Calculated properties

Within DFT-r2SCAN, Cu alloyed with Pb (T = 850 K) is found to have an intergranular segregation free energy of -0.839 eV, a segregation energy at the most favorable site of -1.33 eV and a misfit volume ΔV of 14.3 Å3.
hexagonal Tc(0001)/tetragonal In(101), fit 4 was studied in r2SCAN+rVV10, where its W_sep equals 2.80 J/m², its shortest film–substrate distance equals 2.72 angstrom and its Φ(Tc) − Φ(In) equals 0.751 eV.
Within r2SCAN+rVV10 with HSE06 band edges, a vertical LaOI/CdI2 heterostructure of monolayers (remark: this method failed a lab check: barrier for holes) is found to have a valence band step from LaOI to CdI2 of 0.321 eV.
Within r2SCAN+rVV10 with HSE06 band edges, orthorhombic Ge2ON2(110) on a SiO2(101) [P41212] substrate is found to have a valence band step from SiO2 to Ge2ON2 of 0.986 eV and a conduction band step from SiO2 to Ge2ON2 of -2.11 eV.
Pm-3m Cu3Au(100) on P-6m2 WC(10-11) was studied in r2SCAN+rVV10, where its W_sep equals 3.72 J/m², its shortest film–substrate distance equals 2.05 angstrom and its Φ(Cu3Au) − Φ(WC) equals 0.354 eV.
orthorhombic Ba3P4(110) on a monoclinic Ga2O3(100) substrate was studied in r2SCAN+rVV10 with HSE06 band edges, where its valence band step from Ga2O3 to Ba3P4 equals 3.79 eV and its conduction band step from Ga2O3 to Ba3P4 equals 0.698 eV.
Within DFT-r2SCAN, WSi (P213) (partner: MgO(001)) is found to have a work of adhesion to the (001) face of MgO calculated with the r²SCAN meta-GGA of 0.66 J/m².
Within r2SCAN+rVV10 with HSE06 band edges, a vertical CaFI/PdS2 heterostructure of monolayers (remark: this method failed a lab check: barrier for holes) is found to have a valence band step from CaFI to PdS2 of 0.859 eV.
Within r2SCAN+rVV10, SiO2(101) [P41212]/rhombohedral KLaS2(0001) is found to have a W_sep of 0.613 J/m², a shortest film–substrate distance of 2.62 angstrom and an interface dipole (ID) of 4.01 eV.
Pnma NiSi(001) on P-3m1 Nd2O2S(0001) was studied in r2SCAN+rVV10 with HSE06 band edges (remark: this method failed a lab check: a barrier's change between two metals on one substrate; 4f levels left out), where its Schottky barrier to the conduction band equals 1.07 eV and its Schottky barrier to the valence band equals 2.82 eV.
monoclinic BaBiO3(10-1)/cubic Cu2O(110) was studied in r2SCAN+rVV10, where its W_sep equals 1.26 J/m², its shortest film–substrate distance equals 1.81 angstrom and its interface dipole (ID) equals 0.420 eV.
a vertical ZrNBr/GeH heterostructure of monolayers was studied in r2SCAN+rVV10 with HSE06 band edges, where its conduction band step from GeH to ZrNBr equals -1.26 eV.
tetragonal SnO2(110) on an orthorhombic Ca3SiO(100) substrate was studied in r2SCAN+rVV10 with HSE06 band edges, where its valence band step from Ca3SiO to SnO2 equals -3.81 eV and its conduction band step from Ca3SiO to SnO2 equals -1.51 eV.
orthorhombic SrSi6N8(010) on a rhombohedral KHoS2(0001) substrate was studied in r2SCAN+rVV10 with HSE06 band edges (remark: 4f levels left out), where its valence band step from KHoS2 to SrSi6N8 equals -2.85 eV and its conduction band step from KHoS2 to SrSi6N8 equals -1.59 eV.
cubic NdCd(110)/monoclinic Al2O3(100) was studied in r2SCAN+rVV10 (remark: this method failed a lab check: work of separation), where its W_sep equals 0.725 J/m².
Within r2SCAN+rVV10 with HSE06 band edges, I-42d ZnGeP2(100) on I4/mmm BaO2(001) is found to have a valence band step from BaO2 to ZnGeP2 of -0.712 eV and a conduction band step from BaO2 to ZnGeP2 of -2.70 eV.
a vertical CaFI/GaS heterostructure of monolayers was studied in r2SCAN+rVV10 with HSE06 band edges (remark: this method failed a lab check: barrier for holes), where its valence band step from CaFI to GaS equals 0.209 eV.
orthorhombic In5P3S3 (Pmm2) was studied in HSE06 with spin-orbit coupling where it matters, at 300 K, where its conduction-band DOS effective mass from HSE06 equals 0.16 m0.
hexagonal AlN(11-20)/tetragonal BaSe3(001) was studied in r2SCAN+rVV10, where its W_sep equals 0.787 J/m², its shortest film–substrate distance equals 1.97 angstrom and its interface dipole (ID) equals -0.973 eV.
single-layer α-In2Se3 (octahedral In down) in contact with TaS2 was studied in r2SCAN+rVV10, where its unrelaxed work of adhesion equals 0.252 J/m², its interlayer spacing at the contact equals 3.33 angstrom, its contact work function equals 6.13 eV and its vacuum level change (sheet-covered minus bare surface) equals -1.46 eV.
Within r2SCAN+rVV10, tetragonal Co2B(101)/tetragonal PaAs2(001) is found to have a W_sep of 2.83 J/m², a shortest film–substrate distance of 2.34 angstrom and a Φ(Co2B) − Φ(PaAs2) of -0.0756 eV.
the Na0.5K0.5TaO3/PbSnO3 interface, (001) orientation, at the in-plane lattice constant of Ba0.5Pb0.5TiO3 was studied in a dielectric-dependent hybrid+SOC, where its valence band step from PbSnO3 to Na0.5K0.5TaO3 equals -0.604 eV, its calculated band gap of Na0.5K0.5TaO3 equals 3.91 eV and its calculated band gap of PbSnO3 equals 3.21 eV.
hexagonal ZnO(11-20)/orthorhombic CaNb2O6(100) was studied in r2SCAN+rVV10, where its W_sep equals 1.38 J/m², its shortest film–substrate distance equals 2.02 angstrom and its interface dipole (ID) equals 3.69 eV.
Within r2SCAN+rVV10 with HSE06 band edges, trigonal PtSe2(0001) on top of tetragonal Ba2PbO4(101) (remark: this method failed a lab check: a barrier's change between two metals on one substrate) is found to have a Schottky barrier to the conduction band of 0.545 eV and a Schottky barrier to the valence band of 1.86 eV.